Computed values

| Compound | Space group | System | Theory | Remark | γ_surf [J/m^2] |
|---|---|---|---|---|---|
| zinc-blende InSb | F-43m | (110) surface, 11.7 Å film | DFT-r2SCAN | doubtful: it includes the strain energy of another functional's geometry | 0.45 |